DFT results

Cr3Si-type SnMo3, substitutional lead on the tin site (Pb_{Sn}), 1 in 8 by HSE -> DOS within ~0.4 eV of EF 0.458 states/eV per atom
PtAu2Cu4 [I4/mmm], neutral Cu-on-Au antisite, 28-atom cell by r²SCAN+SOC -> DOS within ~0.4 eV of EF 0.331 states/eV per atom
tetragonal Ga5IrZr [P4/mmm], neutral iridium vacancy (V_{Ir}), 28-atom cell by mBEEF -> DOS within ~0.4 eV of EF 0.349 states/eV per atom
orthorhombic Ti2HfB4 [Immm], substitutional vanadium on the titanium site, 1 in 10 by r²SCAN+SOC -> DOS within ~0.4 eV of EF 0.301 states/eV per atom
rhombohedral Fe4Mn3 [R3], substitutional aluminum on the iron site (Al_{Fe}) (site 2 of 2), 1 in 20 by HSE -> DOS within ~0.4 eV of EF 0.358 states/eV per atom, spin polarisation in the vicinity of the Fermi level -24.79 %, total spin magnetic moment of the cell 118.8 Bohr magnetons, largest atomic spin magnetic moment 4.121 Bohr magnetons
rhombohedral Au3Ni3Te8 [R-3m], substitutional gallium on the gold site (Ga_{Au}) (4-fold site), 1 in 6 by GGA-PBEsol -> DOS within ~0.4 eV of EF 0.606 states/eV per atom
BaIrGe3 [I4mm], Ga substituting for Ge (4-fold site), 1 in 15 by HSEsol -> DOS within ~0.4 eV of EF 0.370 states/eV per atom
cubic strontium iron niobate [Fm-3m], substitutional germanium on the iron site (Ge_{Fe}), 1 in 4 by optPBE-vdW -> DOS within ~0.4 eV of EF 0.190 states/eV per atom, spin polarisation in the vicinity of the Fermi level -68.64 %, total spin magnetic moment of the cell 13.99 Bohr magnetons, largest atomic spin magnetic moment 3.863 Bohr magnetons
trigonal ZnCuRhY3Mg3 [P3], substitutional lanthanum on the yttrium site (La_{Y}), 1 in 9 by HSE -> DOS within ~0.4 eV of EF 0.656 states/eV per atom
Ta5Nb3W8 [Cmm2], Hf substituting for Ta (site 5 of 5), 20% Hf by r²SCAN -> DOS within ~0.4 eV of EF 0.801 states/eV per atom
K3TiTa2O9 [P-3m1], neutral O vacancy (next to 2 Ta), 30-atom cell by r²SCAN -> DOS within ~0.4 eV of EF 0.000 states/eV per atom
Ta2NbAl9 [I4/mmm], Pb substituting for Al (site 4 of 4), 1 in 36 by GGA-PBEsol -> DOS within ~0.4 eV of EF 0.195 states/eV per atom
orthorhombic Al5Au5Sr2 [Pmmm], substitutional silver on the gold site (Ag_{Au}) (next to 6 Al), 1 in 10 by WC -> DOS within ~0.4 eV of EF 0.372 states/eV per atom
tetragonal In5Ti2 [P4/mbm], substitutional ruthenium on the indium site (Ru_{In}) (site 2 of 2), 1 in 20 by GGA-PBEsol -> DOS within ~0.4 eV of EF 0.706 states/eV per atom
Cr2Ni9Sn [P4/mmm], neutral Sn-on-Ni antisite (site 1 of 4), 48-atom cell by GGA-PBEsol -> DOS within ~0.4 eV of EF 1.060 states/eV per atom, spin polarisation in the vicinity of the Fermi level 48.87 %, total spin magnetic moment of the cell 18.39 Bohr magnetons, largest atomic spin magnetic moment 1.970 Bohr magnetons
Fe2Co3 [I4/mmm], Ni substituting for Co (8-fold site), 1 in 15 by GGA-PBEsol -> DOS within ~0.4 eV of EF 0.892 states/eV per atom, spin polarisation in the vicinity of the Fermi level -61.00 %, total spin magnetic moment of the cell 51.13 Bohr magnetons, largest atomic spin magnetic moment 2.703 Bohr magnetons